Within transition-state theory on HSE06-D3(BJ)//r2SCAN+rVV10 (no better than guessing on published processes), the initial uptake of bis(ethylcyclopentadienyl)ruthenium after the inhibitor (dimethylamino)trimethylsilane (100 Pa; a layer with a one-molecule gap in each cell wherever it stays, which leaves SiOCH with none) on amorphous WO3 with 4.1 OH per nm² (a model of tungsten's native oxide) versus methylated amorphous SiO2 (a model of SiOCH), with 2.8 Si-CH3 and 1.4 OH per nm² (precursor at 10 Pa) (remark: r2SCAN+rVV10 missed its lab check on sticking probabilities; first steps on ideal surfaces, not a film's selectivity; one patch of a glass that a learned potential made; the slab may have a lower form; this approach missed its lab check on selectivity; uptake on SiOCH may be too high; uptake on oxidised W may be too low) is found to have a log10 of the uptake rate on oxidised W over that on SiOCH at 250 °C of -9.2 and a log10 of the uptake rate on oxidised W over that on SiOCH at 350 °C of -8.5. a single Rh adatom on α-cristobalite SiO2(101) with 4.9 Si-CH3 per nm² (unreacted with the surface) was studied in rev-vdW-DF2 (remark: the same calculation in r2SCAN+rVV10 missed its lab check; an atom lies within the surface), where its adsorption energy relative to the isolated gas-phase atom (positive = exothermic) equals 1.71 eV. Within DD-RSH-CAM, the Nb<sub>Y</sub> defect in cubic Y<sub>2</sub>O<sub>3</sub> (on the 8a site with 6 O neighbours at a mean 2.28 Å) is found to have a 0–0 transition energy for hole capture starting from charge state +1 of 4.46 eV, a lattice relaxation energy for hole capture by the +1 charge state of 1.20 eV, a mean energy of the phonons coupled to hole capture by a centre of charge +1 of 72 meV, a Huang–Rhys factor (lower bound) for hole capture in the +1 charge state of 16.7, a classical hole capture barrier (q = +1) of 2.20 eV and a peak photon energy emitted if hole capture by the +1 charge state is radiative of 3.26 eV. Within DFT (PBEsol), scandium-doped wurtzite AlN (8.33% of cation sites) ((0001) film at -1% biaxial strain, one quasi-random Al44Sc4N48 cell) (remark: the same calculation in r2SCAN+rVV10 missed its lab check) is found to have a piezoelectric coupling coefficient k<sub>t</sub>^2 of 7.7 %. Within r2SCAN+rVV10, the initially clean (10-10) facet of wurtzite-phase ZnO with HF adsorbed to an areal density of 3.0 × 10¹⁴ cm⁻² (1.34 nm² cell) (remark: from a provisional projection) is found to have a mean H-O ICOHP for added H bonded to 1 O of -8.90 eV and a mean H-O bond order (ICOBI) for added H bonded to 1 O of 0.67. Within PBE0-D3(BJ)//ωB97X-D3(BJ), the gas-phase dissociative ionization e⁻ + SiHCl2Br → SiHCl2 + Br⁺ + 2 e⁻ (remark: not checked against measurements) is found to have a thermochemical onset at 0 K of 15.64 eV. Within r2SCAN meta-GGA, the (111) superlattice intrinsic stacking fault in AuCu (space group P4/mmm) (with a shift of 1/6[11-2], after sliding sideways from the ideal structure) (remark: this method missed its lab check) is found to have a planar fault energy of -11.7 mJ/m². MoO2Cl2 adsorbed on a full inhibitor layer of hexamethyldisilazane (bound by SiMe3(NHSiMe3) + H* → SiC3H9* + SiC3H11N; 2.7 per nm²) on amorphous Al2O3 with 7.2 OH per nm² (1.11 nm² cell, gas at 10 Pa) was studied in transition-state theory on optB88-vdW//r2SCAN+rVV10 (remark: not checked against measurements; one patch of a glass that a learned potential made; the slab has a lower form; with estimated vibrations), where its base-10 logarithm of the equilibrium fractional coverage of the intact adsorbate at 400 °C, without reactions equals -9.4. Within PW6B95-D3(BJ)//ωB97X-D3(BJ), the gas-phase silylation TiF4 + SiH4 → Ti(SiH3)F3 + HF (remark: not checked against measurements) is found to have an enthalpy of activation at 298 K (singlet pathway, from separated reactants) of 203.5 kJ mol⁻¹. Within DFT (PBEsol), randomly placed Al vacancies in RhAl (space group Pm-3m) (6.1 per 100 lattice sites, or 12% of the Al sites) is found to have a typical Al–Al nearest-neighbor distance of 2.91 angstrom, a typical interatomic distance from aluminum to the closest rhodium atom of 2.52 angstrom and a typical Rh–Rh nearest-neighbor distance of 2.91 angstrom. substitutional N at the O site in low-density amorphous InGaZnO<sub>4</sub> (ρ = 4.75 g/cm³) (at an O site originally bonded to Zn at 2.06 Å, In at 2.07 Å, In at 2.09 Å, Fermi level at the conduction band minimum, against ½N2 and ½O2) was studied in DD-PBE0 (remark: a learned potential made the glass; not checked against measurements, and a related check on crystals missed; one site in one model), where its ΔE<sub>f</sub> (charge +1) equals 5.96 eV and its ΔE<sub>f</sub> (charge -1) equals 2.98 eV. Within B2GP-PLYP-D3(BJ)//ωB97X-D3(BJ), the O⁻ + P(OH)⁺ ion-pair channel of gas-phase PO(OH) under electron impact (remark: not checked against measurements) is found to have a thermochemical onset at 0 K of 14.03 eV. the reaction CNCO* → CN* + CO* on Ru(10-15) was studied in harmonic transition-state theory on rev-vdW-DF2 (remark: this method missed its lab check on barriers; no saddle was found on the path), where its log10 k<sub>fwd</sub> (s⁻¹) at 200 °C equals 13.0, its log10 k<sub>fwd</sub> (s⁻¹) at 300 °C equals 13.1, its log10 k<sub>fwd</sub> (s⁻¹) at 400 °C equals 13.1 and its log₁₀(k_−1/s⁻¹), reverse step, per site with θ = 1 for each reacting adsorbate, T = 300 °C equals -0.7. Within r2SCAN meta-GGA, an O atom (neighbours Zn at 1.92 Å (which has 5 O), Zn at 1.94 Å (4 O), Zn at 1.99 Å (5 O), Zn at 2.00 Å (5 O); 2.33 Å from the defect) at interstitial H (charge 0; as H on metal; nearest metals Zn at 1.8 Å, Zn at 2.4 Å, Ga at 2.7 Å, Ga at 2.8 Å and In at 3.3 Å) in amorphous mixed oxide of indium, gallium and zinc in the atomic proportions 1:3:6 (remark: a learned potential made the glass; the structure isn't a minimum in HSE06; this form is never the stable one in HSE06) is found to have a ¹⁷O isotropic hfcc of -58.0 MHz, a ¹⁷O hyperfine tensor eigenvalue closest to zero of -34.0 MHz, an oxygen-17 principal hyperfine parameter A of intermediate magnitude of -35.0 MHz and a principal ¹⁷O HFCC (largest in magnitude) of -106 MHz. Within r2SCAN-D4//PBE0-D3(BJ), the gas-phase reaction Ti(OMe)4(NCMe) → Ti(OMe)4 + MeCN (NCMe: acetonitrile) (remark: not checked against measurements; a ligand is only loosely held) is found to have a DH_298 (bond dissociation enthalpy) of 21.7 kJ mol⁻¹. Within r2SCAN+rVV10, Sn-substitutional S in freestanding ML 1T-SnS<sub>2</sub> (remark: a further charge may be stable) is found to have a lowest-energy charge state for a mid-gap Fermi level of 0.00 e.